First-principles data

Formula; Symmetry; Method; Remark; CBM effective mass [mₑ]
HfTiO4; P-4m2; DFT (PBEsol); doubtful; 1.02